Crystal  Space group  System  Functional  Average nearest-neighbour interatomic distance [Å]  Slab thickness between the outermost nuclei [Å]  Minimum nearest-neighbour distance [Å]
cubic K (elemental potassium)  #229  (1 1 1) slab, 12.1-Å-thick slab  GGA-PBE  4.460  10.35  4.429